According to r2SCAN+rVV10, Cs4Bi2CuCl12 (C2/m) has an energy separation to the next valence band of the same spin of 0.00 eV. At the r2SCAN level, Sc2PdSe (Cmcm) shows an average QTAIM charge of Sc of 1.61 e, an average QTAIM charge of Pd of -1.74 e and an average QTAIM charge of Se of -1.48 e. According to r2SCAN, ErPaMoO6 (P42nm) has a m_e* (∥ ab) of 18 m_0 and an electron effective mass along the c axis of 7.6 m_0. According to r2SCAN+rVV10, CsTlSnSe3 (C2/m) has a Cs 5p orbital occupancy per atom of 6.0, an occupied Cs 5p band centre relative to the VBM of -7.86 eV, a Tl 6s orbital occupancy per atom of 1.9, an occupied Tl 6s band centre relative to the VBM of -4.07 eV, a Tl 6p orbital occupancy per atom of 1.0 and a Sn 5s orbital occupancy per atom of 1.2.